Calculated properties

A Ga atom (bonded to 4 O; 3.65 Å from the defect) at an O vacancy holding one H (charge +1; as H on metal; the missing O was bonded to 2 In and 2 Zn; nearest metals In at 1.9 Å, In at 2.4 Å, Zn at 2.8 Å, Zn at 2.8 Å and Zn at 3.0 Å) in amorphous InGaZnO4 (cooled at 270 K/ps) was studied in LAK on r2SCAN geometries (remark: such values missed their lab check; a learned potential made the glass), where its C_Q(⁷¹Ga) equals 14.8 MHz.

A Ga atom (bonded to 4 O at 1.83 to 1.89 Å) (the higher in coupling of 2 such) in a-InGaZnO (In:Ga:Zn = 3:1:2) (melt-quench model no. 5, without defects) was studied in LAK on r2SCAN geometries (remark: such values missed their lab check; a learned potential made the glass), where its C_Q(⁷¹Ga) equals 24.0 MHz.

Within LAK on r2SCAN geometries, a Ga atom (bonded to 4 O; to 6 O without the defect; 2.93 Å from the defect) at interstitial H (charge +1; as a hydroxyl; nearest metals Ga at 2.5 Å, Ga at 2.6 Å, Ga at 2.9 Å, Ga at 3.0 Å and Ga at 3.3 Å) in glassy Ga2O3 (remark: such values missed their lab check; a learned potential made the glass) is found to have a C_Q(⁷¹Ga) of -21.1 MHz.

Within HSE06 on r2SCAN geometries, a Ga atom (bonded to 5 O at 1.88 to 2.02 Å) in a-InGaZnO (In:Ga:Zn = 2:2:1) (melt-quench model no. 7, without defects) (remark: such values missed their lab check; a learned potential made the glass) is found to have a C_Q(⁷¹Ga) of 7.9 MHz.

A Ga atom (bonded to 4 O; 3.14 Å from the defect) at an O vacancy holding two H (charge 0; as two H on metals; the missing O was bonded to 1 In, 1 Ga and 2 Zn; nearest metals Zn at 1.7 Å, Ga at 1.9 Å, Zn at 2.3 Å, In at 2.4 Å and Zn at 3.5 Å) in a-InGaZnO (In:Ga:Zn = 1:3:2) was studied in LAK on r2SCAN geometries (remark: such values missed their lab check; a learned potential made the glass), where its C_Q(⁷¹Ga) equals 17.1 MHz.

Within DFT (r2SCAN), a Ga atom (bonded to 4 O; 2.40 Å from the defect) at an O vacancy (charge +2; the missing O was bonded to 2 In and 2 Ga; nearest metals In at 2.1 Å, Ga at 2.4 Å, Ga at 2.5 Å, In at 2.5 Å and Ga at 3.6 Å) in amorphous In-Ga mixed oxide with a molar In-to-Ga ratio of 1:2 (remark: such values missed their lab check; a learned potential made the glass) is found to have a C_Q(⁷¹Ga) of 32.4 MHz and an electric field gradient asymmetry parameter of 0.68.

Within HSE06 on r2SCAN geometries, a Ga atom (bonded to 4 O; to 5 O without the defect; 3.77 Å from the defect) at interstitial H (charge -1; as H on metal; nearest metals Zn at 1.6 Å, Zn at 1.6 Å, Zn at 2.6 Å, Zn at 2.8 Å and Zn at 3.5 Å) in amorphous Ga-Zn mixed oxide with a molar Ga-to-Zn ratio of 1:2 (remark: such values missed their lab check; a learned potential made the glass; usually not the lowest form at this charge; includes a lasting rearrangement of the glass) is found to have a C_Q(⁷¹Ga) of -15.7 MHz.

Within HSE06 on r2SCAN geometries, a Ga atom (bonded to 5 O; to 4 O without the defect; 2.06 Å from the defect) at an O vacancy (charge 0; the missing O was bonded to 1 In and 2 Ga; nearest metals In at 1.6 Å, Ga at 1.7 Å, Ga at 2.1 Å, Ga at 3.5 Å and Ga at 3.7 Å) in amorphous In-Ga-Zn oxide (In:Ga:Zn = 1:2:1) (remark: such values missed their lab check; a learned potential made the glass) is found to have a C_Q(⁷¹Ga) of 22.7 MHz.

A Ga atom (bonded to 5 O; 2.83 Å from the defect) at an O vacancy holding one H (charge -1; as H on metal; the missing O was bonded to 2 Ga and 2 Zn; nearest metals Ga at 1.3 Å, Zn at 1.8 Å, Zn at 2.1 Å, Zn at 3.2 Å and Zn at 3.4 Å) in amorphous Ga-Zn mixed oxide with a molar Ga-to-Zn ratio of 1:1 was studied in HSE06 on r2SCAN geometries (remark: such values missed their lab check; a learned potential made the glass; metals trap two of the electrons, and in HSE06 such forms are almost never as stable as charge +1), where its C_Q(⁷¹Ga) equals -22.5 MHz.

A Ga atom (bonded to 4 O; to 5 O without the defect; 2.44 Å from the defect) at an O vacancy holding one H (charge +1; as H on metal; the missing O was bonded to 1 In and 2 Ga; nearest metals Ga at 1.7 Å, In at 2.2 Å, Ga at 2.4 Å, Ga at 2.7 Å and Ga at 3.5 Å) in amorphous In-Ga mixed oxide with a molar In-to-Ga ratio of 3:1 was studied in LAK on r2SCAN geometries (remark: such values missed their lab check; a learned potential made the glass), where its C_Q(⁷¹Ga) equals -20.1 MHz.

A Ga atom (bonded to 4 O at 1.85 to 1.92 Å) (the higher in coupling of 2 such) in amorphous In-Ga-Zn oxide (In:Ga:Zn = 4:2:3) (defect-free, quenched sample 2) was studied in DFT (r2SCAN) (remark: such values missed their lab check; a learned potential made the glass), where its C_Q(⁷¹Ga) equals 15.8 MHz and its electric field gradient asymmetry parameter equals 0.68.

Within DFT (r2SCAN), a Ga atom (bonded to 4 O; 3.02 Å from the defect) at interstitial H (charge +1; as a hydroxyl; nearest metals Zn at 2.6 Å, In at 2.6 Å, In at 2.6 Å, Zn at 3.0 Å and Ga at 3.0 Å) in a-InGaZnO (In:Ga:Zn = 2:1:1) (remark: such values missed their lab check; a learned potential made the glass) is found to have a C_Q(⁷¹Ga) of -19.7 MHz and an electric field gradient asymmetry parameter of 0.56.